Calculated properties

With vdW-DF2, we obtain for CuHgF$_{5}$ in C2/m (remark: doubtful: the run may have ended in a false, metastable or unconverged electronic or spin state) a maximum local spin moment of 0.002 Bohr magnetons.